First-principles data

[PW91] SiO2 in Fd-3m, -2% biaxial strain in the (110) plane: strain energy = 10.40 meV atom⁻¹, avg. in-plane stress (+ = tension) = -4.750 GPa
[optB88-vdW] lanarkite-type lead oxymolybdate, +3% uniaxial strain along [100]: strain energy = 2.140 meV atom⁻¹, uniaxial stress (+ tensile, − compressive) = 1.443 GPa